{"formula": "ordered GeTe₀.₇₅Se₀.₂₅", "case": "atomically thin sheet", "xc": "PBE0@PBE", "calculated band gap [eV]": 1.94}